Simulation summary

Crystal, Case, Theory, Remark, Result
clean W(110) surface, "reaction HfCp(NMe2)3 → Hf(C5H5)(NMe2)2* + NMe2* (HfCp(NMe2)3 = (cyclopentadienyl)tris(dimethylamido)hafnium), 1.13 nm² cell", r2SCAN+rVV10, not checked against measurements, adsorbed-product state energy with respect to the isolated reactants (with annealing of the surface) -4.24 eV
amorphous Ga-Zn-O with Ga:Zn = 1:2, "H atom (neighbours Ga at 1.66 Å (which has 4 O), Zn at 1.78 Å (3 O); nearest O at 2.56 and 2.65 Å) at an O vacancy holding one H (charge 0; as H on metal; the missing O was bonded to 2 Ga and 1 Zn; nearest metals Zn at 1.9 Å, Ga at 2.0 Å, Ga at 2.0 Å, Zn at 2.5 Å and Ga at 3.3 Å)", r²SCAN, not checked against measurements; a learned potential made the glass; it may ionize in a larger cell; this form is never the stable one in HSE06, A_iso(¹H) 55.6 MHz; ¹H A-tensor principal value (smallest by absolute value) 47.8 MHz; ¹H hyperfine interaction along the principal axis of second-strongest coupling 50.7 MHz; ¹H HFCC (largest-magnitude principal component) 68.4 MHz
amorphous HfO2 surface with OH at an areal density of 6.7 nm⁻², "O atom (bonded to C and Si, and to Hf of the surface) of intact adsorbed SiMe3(OEt), coverage 0.84 per nm²", r2SCAN ΔSCF on r2SCAN+rVV10 geometries, "not checked against measurements; one small patch, and a learned potential made the glass", core-level O 1s binding-energy shift (relative to O bonded to C and Si in gaseous SiMe3(OEt)) -0.23 eV; initial-state part of the O 1s shift (relative to O bonded to C and Si in gaseous SiMe3(OEt)) 1.15 eV; final-state (screening) part of the O 1s shift (relative to O bonded to C and Si in gaseous SiMe3(OEt)) -1.38 eV
gaseous bis(1-dimethylamino-2-methyl-2-propoxo)tin (Sn(dmamp)2), "Sn atom (bonded to 2 O and 2 N), isolated molecule", r2SCAN ΔSCF on r2SCAN+rVV10 geometries, "its calibration, in a metal, may not carry over", "Sn 3d5/2 CEBE (vs. vacuum, calibrated to one measured line) 490.70 eV"